First-principles data

SiH4 adsorbed on bare TaC(100), coverage 0.78 per nm², intact | rev-vdW-DF2 | shortest adsorbate–surface H–Ta distance 1.97 Å
atomic H adsorbed on N-terminated ε-TaN(10-11) | rev-vdW-DF2 | shortest H-Ta distance (adsorbate H, surface Ta) 1.94 Å